Computed values

Q: What does MACE-MPA-0+D3(BJ) (machine-learned potential) give for Bi$_{3}$Sb$_{5}$ [R3m, #160]?
A: The bulk modulus is 30 GPa.

Q: What does PBEsol give for ordered AgScTe$_{0.5}$Se$_{1.5}$ [Fmm2, #42] (same cell size and shape as Ag$_{2}$In$_{2}$TeSe$_{3}$)?
A: The bulk modulus is 47 GPa.

Task: estimate the PBE result for Al4Sb3Bi [P-4m2].
Answer: bulk modulus 47 GPa

Task: estimate the PBE result for ordered Hg$_{0.5}$Zn$_{0.5}$S$_{0.75}$Se$_{0.25}$ [P3m1, #156].
Answer: bulk modulus 54 GPa

Task: estimate the PET-OMAD-S+D3(BJ) (machine-learned potential) result for ordered In$_{0.5}$Ga$_{0.5}$Se [P$\bar{6}$m2, #187].
Answer: bulk modulus 36 GPa

Task: estimate the MACE-MPA-0 (machine-learned potential) result for AlC$_{4}$SiTa$_{6}$ [P$\bar{6}$m2, #187].
Answer: bulk modulus 265 GPa

Task: estimate the PET-OMAD-S (machine-learned potential) result for CN$_{4}$Zr$_{5}$ [R$\bar{3}$m, #166].
Answer: bulk modulus 232 GPa

Q: What does MACE-MPA-0 (machine-learned potential) give for Ca2TiRuO6 [P4/mmm]?
A: The bulk modulus is 176 GPa.